First-principles data

- InGaZnO₄ in a low-density amorphous state at 5.53 g/cm³, O atom (bonded to 2 In and 1 Zn at 1.87 to 2.08 Å), defect-free, quenched sample 6: LAK on r²SCAN geometries (remark: such values missed their lab check; a learned potential made the glass) ¹⁷O NMR quadrupolar coupling parameter C_Q 4.05 MHz